Computed values

Task: estimate the HSE result for actinium oxychloride (#129).
Answer: calculated direct gap E_g^dir 5.75 eV

Task: estimate the HSE result for potassium hexachlorohafnate (#225).
Answer: calculated direct gap E_g^dir 5.33 eV